Calculated properties

crystal & space group & method & calculated E_g^dir [eV] & measured \\
\hline
monoclinic PuBa₂O₅ & C2/c, #15 & HSE06 & 2.70 & - \\
CaV2O4 & R3m & HSE06 & 2.73 & CaV2O4 (calcium ferrite type, Pnma): optical gap = 0.07 eV (polycrystal, optical conductivity) \\